Computed values

Formula, Space group, Method, Maximum local moment m_max [μB], net magnetization [T], Absolute value of the spin polarization at EF [%], Energy gain of the FM state over the most stable alternative spin configuration [meV per magnetic atom]
Ti2CrB2, P4/mbm, r2SCAN meta-GGA, 1.46, 0.00, 0.00, -63
Ni5Ir intermetallic, C2/m, r2SCAN+rVV10, 0.91, 0.84, 71, 53